formula  symmetry  functional  states at Fermi level with spin-orbit coupling [per eV per atom]
CaSb3Se6  #11  r²SCAN+rVV10  0.26